Calculated properties

With r2SCAN meta-GGA, we obtain for CrS6ScY2 (P2_1/c) a net magnetic moment μ of 0.00 μB/atom. Calculations on Cl18PaTa6 (R-3) with r²SCAN+rVV10 yield a net magnetic moment μ of 0.04 μB/atom.